First-principles data

Calculations on tetragonal PuNBr (P4/nmm) with HSE06 yield a calculated layer band gap of 0.54 eV.
Calculations on Pd5InSe2 (I4/mmm) with r2SCAN+rVV10 yield a calculated layer band gap of 0.00 eV.
Calculations on FeCl3 (P312) with HSE06 yield a calculated layer band gap of 2.87 eV.
With HSE06, we obtain for AuAsTe2 (P2) a calculated layer band gap of 1.48 eV.
With r2SCAN+rVV10, we obtain for monoclinic BaSrAu (C2/m) a calculated layer band gap of 0.00 eV.
Calculations on monoclinic Ge₃AsP₂ (C2/m) with HSE06 yield a calculated layer band gap of 2.31 eV.
Calculations on tetragonal Ta₃NbSe₂ (P4mm) with r2SCAN+rVV10 yield a calculated layer band gap of 0.00 eV.
Calculations on monoclinic Ge₃F₈ (P2₁/c) with HSE06 yield a calculated layer band gap of 6.04 eV.
With HSE06, we obtain for monoclinic InIBr₄ (C2/c) a calculated layer band gap of 3.03 eV.
With HSE06, we obtain for orthorhombic Al(SH)S (Cmc2₁) a calculated layer band gap of 2.90 eV.
With HSE06, we obtain for monoclinic ScVTe₂O₈ (P2₁/c) a calculated layer band gap of 4.62 eV.
With HSE06, we obtain for orthorhombic Sc₂S₂IBr (Pmm2) a calculated layer band gap of 2.82 eV.
Calculations on monoclinic RhF₄ (P2₁/c) with HSE06 yield a calculated layer band gap of 1.76 eV.
With HSE06, we obtain for rhombohedral HfZr₃Se₈ (R3̄m) a calculated layer band gap of 1.17 eV.
With HSE06, we obtain for monoclinic CeFeCl₆ (C2/m) a calculated layer band gap of 1.66 eV.
With HSE06, we obtain for InCrS3 (P21/m) a calculated layer band gap of 2.18 eV.
With HSE06, we obtain for LiNO2·H2O (P21/c) a calculated layer band gap of 4.79 eV.
With r2SCAN+rVV10, we obtain for monoclinic Nb₂SeBr₃ (C2/m) a calculated layer band gap of 0.00 eV.
With HSE06, we obtain for trigonal CdI₂ (P3m1) a calculated layer band gap of 3.45 eV.
With HSE06, we obtain for La2Te5O13 (P-1) a calculated layer band gap of 4.40 eV.
Calculations on rhombohedral GaTe (R3̄m) with HSE06 yield a calculated layer band gap of 2.19 eV.
Calculations on monoclinic TaSeBr (C2/m) with r2SCAN+rVV10 yield a calculated layer band gap of 0.13 eV, a calculated layer least direct gap of 0.14 eV and a calculated layer band gap with spin-orbit coupling of 0.10 eV.
Calculations on trigonal Ba₂TeI₂ (P3̄m1) with r2SCAN+rVV10 yield a calculated layer band gap of 3.03 eV, a calculated layer least direct gap of 3.29 eV and a calculated layer band gap with spin-orbit coupling of 2.78 eV.
Calculations on trigonal Ni(OH)₂ (P3̄m1) with HSE06 yield a calculated layer band gap of 3.14 eV.